Computed values

According to r2SCAN+rVV10, wurtzite-type GaN with erbium substituted on 50% of the cation sites (no applied stress, one SQS realization with cell contents Ga₂₄Er₂₄N₄₈) (remark: this method missed its lab check) has an in-plane optical dielectric constant (perpendicular to c) of 6.04 and a high-frequency dielectric constant parallel to the c axis of 6.18.

At the RPBE//rev-vdW-DF2 level, CH₃C(CH₃)NC(CH₃)NC(CH₂)CH₂/Cu(111) (remark: the same calculation in rev-vdW-DF2 missed its lab check) shows a formation energy relative to CH₄(g), NH₃(g) and H₂(g) of 11.52 eV.